Formula	System	Functional	Remark	Result
amorphous HfO2 with 6.7 OH per nm²	Ta atom (in Cl4Ta; bonded to 4 Cl, and to 2 O of the surface) of the adsorbed product of the step O-H* + TaCl5 → O-TaCl4* + HCl, coverage 0.84 per nm²	PBEsol ΔSCF on r2SCAN+rVV10 geometries	its lab check passed, but had no case like this; one small patch, and a learned potential made the glass; its calibration, in a metal, may not carry over; the product may have lower forms; less sure for a transition metal in a compound	core-level Ta 4f7/2 binding energy (from the vacuum level of the adsorbate-free surface, calibrated to one measured line) 30.56 eV
adsorbate-free Ta(110)	surface Ta atom (bonded to 10 Ta, and to 5 C of the adsorbate; level with the adsorbate-free surface's top heavy atom) beside intact adsorbed HfCp(NMe2)3, at a coverage of 0.81/nm²	r2SCAN ΔSCF on r2SCAN+rVV10 geometries	its lab check passed, but had no case like this; partly dissociated, with a bond stretched by over 18%	core-level Ta 4f7/2 binding energy (from the Fermi level, calibrated to one measured line) 22.12 eV; core-level Ta 4f7/2 binding-energy shift (relative to the substrate's own line) 0.56 eV; initial-state part of the Ta 4f7/2 shift (relative to the substrate's own line) 0.50 eV; final-state (screening) part of the Ta 4f7/2 shift (relative to the substrate's own line) 0.06 eV